PBE0-D3(BJ)/SMD//B3LYP-D4 gives the aqueous cleavage of the Si-N bond of Si(NHSiH3)(NH2)2-NH2 (a cluster model of silicon nitride) by F⁻ with NH4⁺ (3 further explicit waters, etchant at 1 mol/L, its parts already together, associative path) (remark: this method missed its lab check; ωB97M-V's Si-N barriers are far below those from measured etch rates) a Gibbs free energy of activation ΔG‡ at 25 °C for the greatest climb from the reactants or any previously reached minimum of 43.0 kJ/mol and a lg(k/s⁻¹) per bond from Eyring theory at 25 °C and c(preassociated etchant) = 1 mol/L of 5.3.